First-principles data

InBiSb2Se2Te4 (Pm) by DFT-PBE -> energy of mixing from BiSbSeTe2 and InSbSeTe2 in the Pm structure 3.309 meV/atom